Computed values

With rev-vdW-DF2, we obtain for Mo(CH2CHCH2)4* dissociation into Mo(CH2CHCH2)3* and CH2CHCH2* on O-precovered Mo(110) (11.4 O/nm²) (lateral cell area: 1.75 nm²) (remark: the layer has a lower arrangement that the search missed) a Mo-C bond length in the transition state (breaking bond) of 3.11 Å, an abs(ν_imag) at the TS, rigid slab of 126 cm^-1, a q_Bader(ads) at the TS of -0.44 e and a zero-point energy correction to the forward activation energy of -0.23 eV.